Compound & Case & Method & Highest occupied level of the slab (after the step, with any gaseous product gone, relative to vacuum) [eV] & Lowest unoccupied level of the slab (after the step, with any gaseous product gone, relative to vacuum) [eV] & Change in the cell's outward dipole (after the step, with any gaseous product gone, from the surface before the step) [e Å] \\
\hline
SiO$_2$(101) (α-cristobalite, 4.9 single silanols/nm²) & reaction O-SiHMe(OEt)* + H2O → O-SiHMe(OH)* + EtOH (co-reactant's ligand exchange; following O-H* + SiHMe(OEt)2 → O-SiHMe(OEt)* + EtOH; the grafted Si is bonded to one O of the surface), lateral cell size 1.63 nm² & r²SCAN+rVV10 & -7.91 & -1.48 & -0.33 \\